Calculated properties

CuIn₃As₂Se₂ (P4̄m2) by PET-OMAD-S (machine-learned potential) (remark: without LO-TO splitting) => top zone-centre optical mode 221 cm^-1
LuAt3 (Cmcm) by PET-MAD-S 1.6+D3(BJ) (machine-learned potential) (remark: without LO-TO splitting) => top zone-centre optical mode 131 cm^-1